First-principles data

Fe3Pt3SbAs2 (P-62m)
functional: PBE
remark: doubtful: the cell and its end members may not have kept one structure
energy of mixing from FePtAs and FePtSb in the P-62m structure: 11.36 meV/atom

Fe3Pt3Sb2As (P-6)
functional: PBEsol
remark: doubtful: it includes the strain energy of another functional's geometry
energy of mixing from FePtAs and FePtSb in the P-62m structure: 7.458 meV/atom